| compound | symmetry | case | method | remark | computed absorption onset offset E_onset − E_g [eV] | index of refraction at 589 nm | optical birefringence at 589 nm |
|---|---|---|---|---|---|---|---|
| Y₄HfNb₂O₁₂ | C2/m, no. 12 | gap: HSE06, wavelength: 589, thickness: 500 | an independent-particle absorption spectrum (r2SCAN, shifted to HSE06's gap) | - | 1.37 | 2.19 | 0.281 |
| Li₄Sr₄Sb₃As | Pm, no. 6 | gap: HSE06, wavelength: 589, thickness: 500 | an independent-particle absorption spectrum (r2SCAN, shifted to HSE06's gap) | - | 0.55 | 3.55 | 0.106 |
| Ba₂LuSi₂O₂S₄F₃ | P4/mmm, no. 123 | gap: HSE06, wavelength: 589, thickness: 500 | an independent-particle absorption spectrum (r2SCAN, shifted to HSE06's gap) | - | 0.87 | 1.86 | 0.019 |
| MgZnO₂ | I4₁/amd, no. 141 | gap: G0W0, wavelength: 589, thickness: 500 | an independent-particle absorption spectrum (r2SCAN, shifted to G0W0's gap) | - | 1.18 | 1.86 | 0.025 |
| cadmium hydroxychloride | R3m, no. 160 | gap: HSE06, wavelength: 589, thickness: 500 | an independent-particle absorption spectrum (r2SCAN+rVV10, shifted to HSE06's gap) | - | 0.58 | 1.86 | 0.019 |
| LiSr4BiTe3 | Pbcm | gap: HSE06, wavelength: 589, thickness: 500 | an independent-particle absorption spectrum (r2SCAN, shifted to HSE06's gap) | - | 0.39 | 2.92 | 0.028 |
| Tm7P3S6 | P-31m | gap: HSE06, wavelength: 589, thickness: 500 | an independent-particle absorption spectrum (r2SCAN+rVV10, shifted to HSE06's gap) | 4f levels left out | 1.09 | 3.54 | 0.552 |